crystal; symmetry; case; functional; remark; result
single S atom on free-standing 1L h-BN with a four-atom vacancy of one N plus its three first neighbours; -; -; RPBE-D3(0) on r2SCAN+rVV10 geometries; "barely checked against measurements; bonds of the sheet break open"; energy relative to an adatom on the pristine sheet (at its deepest site) -4.49 eV
NiCl2* → NiCl* + Cl* on Al/Ni-terminated NiAl(110) with 7.5 preadsorbed CH3 per nm²; -; slab area 0.94 × 10⁻¹⁴ cm² per cell; r2SCAN+rVV10//rev-vdW-DF2; "the same calculation in rev-vdW-DF2 missed its lab check on clean surfaces' barriers; the layer has a lower arrangement that the search missed; the saddle has no imaginary mode on a rigid slab; the layer rearranges into a higher form than its reference, and a lower one may exist; the barrier may be too low, as DFT didn't follow the whole path"; "energy of the transition state relative to the gas-phase reactant -1.49 eV; energy of the transition state less that on the clean surface, both relative to the gas 1.07 eV"
IGZO; P2/m; Zn_Ga-Va_Ga pair, cation-ordered cell, M = 3 μB at charge +1, M = 2 μB at charge 0, metastable structure in charge state +1; HSE06; the same atoms are lower as another defect; "mass-weighted displacement ΔQ between the charge states (+1/0) 2.77 amu^½ Å; largest displacement of an atom between the charge states (+1/0) 0.19 Å"
gaseous MoCp2(OH)2; -; name: bis(cyclopentadienyl)dihydroxomolybdenum; G0W0@ωB97X-D3(BJ)//ωB97X-D3(BJ); not checked against measurements; "binding energy of occupied level 13 (counted from the highest, with levels of like energy grouped) 14.1 eV; binding energy of occupied level 14 (counted from the highest, with levels of like energy grouped) 14.2 eV; binding energy of occupied level 15 (counted from the highest, with levels of like energy grouped) 14.9 eV; binding energy of occupied level 16 (counted from the highest, with levels of like energy grouped) 17.8 eV; binding energy of occupied level 17 (counted from the highest, with levels of like energy grouped) 18.1 eV; binding energy of occupied level 18 (counted from the highest, with levels of like energy grouped) 18.6 eV"
hafnium orthosilicate; I41/amd; Ti_Hf-Va_O pair, charge +1, spin 1/2, about Cs symmetry, nucleus: Ti with 7 O at 2.02 to 2.50 Å, part of the defect and with the most spin; r2SCAN on HSE06 geometries; "transition-metal guests' couplings missed their lab check; the orbital term is left out, and may be large; in a test radical the isotropic part was over 25% off the all-electron value"; axial ⁴⁷Ti hyperfine coupling b (A∥ = a + 2b) 15.2 MHz
periclase (magnesia); -; F_O-Ti_Mg pair, charge +1, spin 1, about C4v symmetry, nucleus: O with 6 Mg at 2.08 to 2.15 Å, 3.62 Å from the atom with the most spin, mean of 4 alike; HSE06; -; "isotropic ¹⁷O hyperfine coupling a -0.11 MHz; axial ¹⁷O hyperfine coupling b (A∥ = a + 2b) -0.26 MHz; quadrupole coupling eQVzz/h of ¹⁷O 0.35 MHz; field-gradient asymmetry η 0.72; net spin on the atom (in its Voronoi cell) 0.001 electrons"
amorphous indium gallium zinc oxide with an atomic ratio of In:Ga:Zn = 1:3:2; -; "Ga atom (bonded to 4 O; 3.55 Å from the defect) at an O vacancy (charge +2; the missing O was bonded to 1 In, 1 Ga and 2 Zn; nearest metals Ga at 1.9 Å, Zn at 2.3 Å, Zn at 2.3 Å, In at 2.8 Å and Zn at 3.4 Å)"; r2SCAN; "not checked against measurements; a learned potential made the glass; without the cell's charged background, about 0.2 eV higher per unit of positive charge; with the core hole its sign may differ"; "initial-state Ga 1s binding-energy shift (relative to its element's mean in the defect-free film) 0.25 eV; initial-state Ga 1s binding-energy shift (relative to the same atom without the defect) -0.02 eV"
molybdenite (molybdenum disulphide); P63/mmc; N_S-Nb_Mo pair, 2H polytype, at the measured lattice, charge -1, Cs symmetry, local vibrational mode: the 2nd highest of 4; r2SCAN; -; isotope shift of the harmonic wavenumber (¹⁵N in place of ¹⁴N at the defect's N) -17.9 cm-1
o-hafnia; Pca21; point defect Ti_Hf, charge +2, spin 1, about C1 symmetry, nucleus: O with 3 Hf at 2.02 to 2.22 Å, 2.66 Å from the atom with the most spin; HSE06; "a lower, rearranged state exists; the electron may be partly the host's own"; "principal ¹⁷O hyperfine value (smallest in size) 0.55 MHz; principal ¹⁷O hyperfine value (middle in size) -0.91 MHz; principal ¹⁷O hyperfine value (largest in size) -14.2 MHz; core-polarization part of the isotropic ¹⁷O hyperfine coupling 4.34 MHz"
Co(CH2CHCH2)(a) → Co(a) + CH2CHCH2(a) on the (110) face of CoSi2 exposing both Co and Si; -; -; harmonic transition-state theory on RPBE//rev-vdW-DF2; -; "log10 of the forward rate constant in s⁻¹ (200 °C) 8.4; log10 of the forward rate constant in s⁻¹ (300 °C) 9.2; log10 of the forward rate constant in s⁻¹ (400 °C) 9.8; log10 of the backward rate constant in s⁻¹ (300 °C, per site at unit coverages) 5.4"
amorphous In-Ga oxide (In:Ga = 3:1); -; O atom (bonded to 2 In and 1 Ga at 1.96 to 2.13 Å), defect-free, quenched sample 8; HSE06 on r2SCAN geometries; "such values missed their lab check; a learned potential made the glass"; quadrupole coupling C_Q of ¹⁷O 5.09 MHz
single Si adatom on diamond(111):H with every top C atom bearing one H; -; -; transition-state theory on PBEsol; "the same calculation in r2SCAN+rVV10 missed its lab check on barriers; the prefactor is assumed, and may be tenfold off; only a scale, as the barrier is under 3 kT"; "rate per path of hopping in the easiest direction (25 °C) 4.8e+11 s⁻¹; rate per path of hopping in the easiest direction (100 °C) 1e+12 s⁻¹; rate per path of hopping in the easiest direction (250 °C) 2.5e+12 s⁻¹; rate per path of hopping in the easiest direction (400 °C) 4.5e+12 s⁻¹"
fcc Rh Σ5 (001) twist grain boundary containing O; -; one segregated atom for every 0.72 nm² of boundary; PBEsol; the same calculation in r2SCAN missed its lab check; segregation energy from an interstitial site in bulk Rh (negative if bound) (most stable site) -1.49 eV
the reaction SiH2I2* → SiH2I* + I* on Si-terminated C54-TiSi2(111) precovered with 5.9 I per nm²; -; 1.36 nm² cell; rev-vdW-DF2; "this method missed its lab check on clean surfaces' barriers; the layer has a lower arrangement that the search missed; the surface itself rearranges; the clean surface was searched harder than the layer; it binds differently on the clean surface"; energy of the transition state less that on the clean surface, both relative to the gas 0.94 eV
monoclinic zirconium dioxide; P21/c; Ga_Zr-Hf_Zr pair, charge -1, atom: O with 1 Zr at 2.02 Å, 1 Hf at 2.04 Å and 1 Ga at 2.05 Å, 2.0 Å from the defect; HSE06 ΔSCF on r2SCAN geometries; such values missed their lab check; "core-level O 1s binding-energy shift (relative to the same site in the perfect crystal) -0.36 eV; core-level O 1s binding-energy shift (relative to the mean over O's sites in the perfect crystal) -0.61 eV"
interstitial O in the subsurface of Si/Ti-terminated Ti5Si3(0001); -; O: 2.1 at./nm², strongest-binding site ≤ 2.15 Å deep; r2SCAN+rVV10 on rescaled rev-vdW-DF2 geometries; "the same calculation in rev-vdW-DF2 missed its lab check on pure metals; the slab may have a lower magnetic state"; "absorption energy (O taken from gaseous H2O minus H2, negative if exothermic) -3.61 eV; energy relative to O on the surface -0.33 eV"
Ge(100)-(2×1), with one OH and one H on each dimer, and every OH on the same side of the row; -; "Sn atom (in C6H18N3Sn; bonded to 3 N, and to O of the surface) of the adsorbed product of the step O-H* + Sn(NMe2)4 → O-Sn(NMe2)3* + HNMe2, coverage 0.78 per nm²"; PBEsol ΔSCF on r2SCAN+rVV10 geometries; "its lab check passed, but had no case like this; its calibration, in a metal, may not carry over; the product may have lower forms; less sure, as electrons probably drifted into a level that the hole pulls down"; core-level Sn 3d5/2 binding energy (from the vacuum level of the adsorbate-free surface, calibrated to one measured line) 490.99 eV
non-crystalline TiSi2O6; -; one N2 molecule, at one cell's bottleneck, in a ring of 1 Ti, 7 Si and 8 O atoms, centred 1.7 Å from the nearest atom of the undisturbed glass, closest contact N to O 2.64 Å; transition-state theory on r2SCAN+rVV10; "not checked against measurements; a learned potential made the glass; uncertain by an order of magnitude or more; a real film may be far more permeable"; "log10 of the permeability in mol/(m s Pa) (that cell's, dilute gas, 25 °C) -32.7; log10 of the permeability in mol/(m s Pa) (that cell's, dilute gas, 200 °C) -26.3; log10 of the permeability in mol/(m s Pa) (that cell's, dilute gas, 400 °C) -23.0; log10 of the permeability in mol/(m s Pa) (that cell's, dilute gas, 900 °C) -19.5"
HfSSe (Se/Hf/S, bottom to top) atop monolayer HfSe2, AbC CaB stacking; -; stacking listed bottom to top, anions in uppercase, layers strained to a common in-plane lattice constant; optB86b-vdW; "not checked against measurements; sensitive to the choice of valence shells"; "energy relative to AbC AbC stacking 85.92 meV per unit cell; interlayer spacing between the facing atomic planes 3.635 Å"
solid Ti(C12H21Si)2(NH2) (C12H21Si has SMILES Cc1c(C)c([Si](C)(C)C)[c-](C)c1C); -; molecular crystal in the P-1 structure, primitive cell of 2 formula units; rev-vdW-DF2; "this method missed its lab check on differences between like compounds; this functional's sublimation energies depend on the pseudopotentials"; "static sublimation energy (no vibrations) 154.1 kJ/mol; sublimation enthalpy at 298 K (estimated as the static energy minus 2RT) 149.1 kJ/mol; energy to separate the crystal into unrelaxed molecules 162.6 kJ/mol; energy change of a free molecule on relaxing from its shape in the crystal -8.5 kJ/mol"
HfO2, orthorhombic Pbca, antipolar, V_O site fraction 3.12%, uncompensated; -; constrained to polar-phase (111) (ε_biaxial = +2%), own most stable orientation, Hf32O62 per cell; r2SCAN; not checked against measurements; energy relative to the polar Pca21 film -5.8 meV per formula unit
β-Ga2O3; C2/m; N on O's site next to Sn on Ga's site, in its lowest form at each charge; r2SCAN; "the pair may not be bound; not checked against measurements"; "lowest principal value of the elastic dipole (positive if it expands the crystal) (charge +2, Fermi level at the valence band top) -0.3 eV; middle principal value of the elastic dipole (positive if it expands the crystal) (charge +2, Fermi level at the valence band top) 14.1 eV; highest principal value of the elastic dipole (positive if it expands the crystal) (charge +2, Fermi level at the valence band top) 16.4 eV"
ordered Ga0.5Al0.5Sb; P-4m2; point defect Si_Sb, ordered phase of the alloy; r2SCAN+rVV10; -; Bader charge of the Si atom (defect charge -1) -1.22 e
H2 adsorbate on the Al3Sc(111) slab with mixed Al–Sc termination and a pre-existing adlayer of 8.6 CH3 units per nm²; -; slab area 1.16 × 10⁻¹⁴ cm² per cell; RPBE//rev-vdW-DF2; the same calculation in rev-vdW-DF2 missed its lab check on clean surfaces; adsorption energy (negative if bound) 0.02 eV
Si(100)-(2×1) with every dimer capped by one OH and one H, the OH groups aligned on one side of the row; -; "N atom (in a molecule with no bond to the surface; bonded to H, N and C) of intact adsorbed benzotriazole, surface coverage 0.85 nm⁻²"; PBEsol ΔSCF on r2SCAN+rVV10 geometries; "not checked against measurements; the surface is metastable, as it has a lower form; less sure, as electrons probably drifted into a level that the hole pulls down"; core-level N 1s binding-energy shift (relative to N bonded to H, C and N in gaseous benzotriazole) -0.56 eV
alpha-aluminum oxide; R-3c; Ga_Al-Cu_i pair, charge 0, spin 1/2, about C3 symmetry, nucleus: Cu with 1 Ga at 2.10 Å, 6 O at 2.12 to 2.17 Å and 1 Al at 2.28 Å, part of the defect, 2.1 Å from the atom with the most spin; DD-PBE0 on HSE06 geometries; "transition-metal guests' couplings missed their lab check; this charge is never the stable one; much of the isotropic part may be the PAW potential's error; the orbital term is left out, and may be large"; isotropic ⁶³Cu hyperfine coupling a 964 MHz
reactant complex (RC) of the protolysis WO(OH)2F2(g) + H2O(g) → WO(OH)3F(g) + HF(g); -; calculated as a singlet; ωB97X-D3(BJ); -; "H-F distance (bond that the reaction forms) 2.64 Å; H-F Mayer bond order (bond that the reaction forms) 0.00"
Mo5Si3; I4/mcm; added Mo atom, having taken the site of one Si, which it pushed off; r2SCAN + dilute-defect thermodynamics; not checked against measurements; effective formation energy at low temperature (stoichiometric crystal) 5.73 eV
H at an interstitial site in amorphous In-Ga-Zn oxide (In:Ga:Zn = 5:1:6 at. ratio); -; 162-atom cell, configuration 1, Fermi energy at the conduction band edge, ½H2 reference; HSE06 (relaxed in HSE06); "a learned potential made the glass; the activation energy is too high, to judge by measurements"; lowest formation energy plus long-range migration barrier (charge +1) -0.08 eV
1T-hafnium disulphide; -; point defect Ni_i; DD-RSH-CAM; this charge state isn't settled; distance from the Ni atom to its nearest neighbour, S (charge +2) 2.51 Å
Mo-site-doped 2H-MoS2 (P63/mmc) with an atomic ratio Sn/(Mo + Sn) of 4.17% (7.7×10²⁰ cm⁻³); -; bulk layered host, neutral dopants in periodic supercell geometry, lattice held at undoped r2SCAN+rVV10 values, site sym. mm2, w/o SOC; LAK on r2SCAN+rVV10 geometries; "not checked against measurements; another form is close in energy, and other methods may prefer it; the valence band edge is ill-defined"; "calculated mean energy of the majority-spin impurity band in the gap (above the valence band edge) 0.93 eV; calculated bottom of the majority-spin impurity band in the gap (above the valence band edge) 0.68 eV; calculated top of the majority-spin impurity band in the gap (above the valence band edge) 1.04 eV; filling of the majority-spin impurity band in the gap 0.0 %; share on Sn of the majority-spin impurity band in the gap 0.0 %; share on Sn's neighbors of the majority-spin impurity band in the gap 4 %"
antiferrodistortive STO; -; point defect Pd_Ti, charge -1, spin 1/2, about C1 symmetry, nucleus: O with 1 Ti at 1.82 Å, 1 Pd at 2.13 Å and 3 Sr at 2.56 to 2.76 Å, 2.13 Å from the atom with the most spin, mean of 2 alike; PBEsol on HSE06 geometries; some of the distortion may be the host's own; "isotropic ¹⁷O hyperfine coupling a -92.0 MHz; axial ¹⁷O hyperfine coupling b (A∥ = a + 2b) -18.9 MHz; quadrupole coupling eQVzz/h of ¹⁷O -2.51 MHz; net spin on the atom (in its Voronoi cell) 0.124 electrons"